DFT results

Mg2Ta2Ir3 (R-3m), neutral Va_Ir defect (11-fold site), 28-atom cell, from the pure elements by LDA (remark: doubtful: it includes the strain energy of another functional's geometry) => defect formation enthalpy ΔHf 3.4 eV
MgCdHg6Se8 (Amm2), neutral Cd_Hg defect (site 3 of 3), 32-atom cell, from the pure elements by MACE-MPA-0 (machine-learned potential) => defect formation enthalpy ΔHf -0.8 eV
Mg3Y3PdGa2 (P31m), neutral Pd_Ga defect, 27-atom cell, from the pure elements by LAK (remark: doubtful: it includes the strain energy of another functional's geometry) => defect formation enthalpy ΔHf 0.1 eV
Sn3Ge3STe5 (P1), neutral Va_Sn defect (next to 6 Te), 24-atom cell, from the pure elements by vdW-DF3-opt2 => defect formation enthalpy ΔHf 1.0 eV
CaYPd6 (P-6m2), neutral Va_Pd defect (site 2 of 2), 24-atom cell, from the pure elements by HSE06 (remark: doubtful: it includes the strain energy of another functional's geometry) => defect formation enthalpy ΔHf 1.3 eV
Ti4SnTe8 (R-3m), neutral N_i defect, 26-atom cell, from the pure elements by PBEsol (remark: doubtful) => defect formation enthalpy ΔHf -0.5 eV
TlCdAsBr6 (P312), neutral O_i defect, 27-atom cell, from the pure elements by r2SCAN => defect formation enthalpy ΔHf 0.2 eV
Pb6S4SeTe (Cm), neutral Va_S defect (site 2 of 4), 36-atom cell, from the pure elements by rVV10 => defect formation enthalpy ΔHf 2.3 eV
ZrTi3Fe4 (P4/mmm), neutral Zr-on-Ti antisite (site 2 of 3), 32-atom cell, from the pure elements by PBEsol => defect formation enthalpy ΔHf 0.6 eV
InAl5P6 (C222), neutral P vacancy (next to 3 Al and 1 In), 24-atom cell, from the pure elements by r2SCAN => defect formation enthalpy ΔHf 4.0 eV
TaW2MoAs6 (Cm), neutral W_As defect (next to 1 Mo and 3 W), 30-atom cell, from the pure elements by r2SCAN => defect formation enthalpy ΔHf 3.2 eV
Ir5Ge7 (I4mm), neutral Ir_Ge defect (site 3 of 3), 36-atom cell, Ge-rich by HSE06 (remark: doubtful: it includes the strain energy of another functional's geometry) => defect formation enthalpy ΔHf 2.5 eV
Ta3Mo (Fm-3m), neutral Mo vacancy, 32-atom cell, Ta-rich by PBEsol => defect formation enthalpy ΔHf 3.5 eV
Sr2IrN2 (I4/mmm), neutral Va_N defect, 25-atom cell, from the pure elements by PET-OMAD-S (machine-learned potential) => defect formation enthalpy ΔHf 2.6 eV
La2Pd4ZnAl3 (C222), neutral Zn-on-Al antisite (4-fold site), 30-atom cell, from the pure elements by PET-MAD-S 1.6 (machine-learned potential) (remark: doubtful) => defect formation enthalpy ΔHf 0.5 eV
Ta2NbNi3Al6 (Cm), neutral Nb_Al defect (site 1 of 6), 36-atom cell, from the pure elements by HSE06 (remark: doubtful: it includes the strain energy of another functional's geometry) => defect formation enthalpy ΔHf 0.0 eV